When the (100) facet of LaPdNiGe2 in P4/nmm, tetragonal (8.4 Å thick) is calculated with DFT-HSE06, the near-Fermi-level density of states (DOS, window half-width ≈ 0.2 eV) is 0.268 states/eV per atom.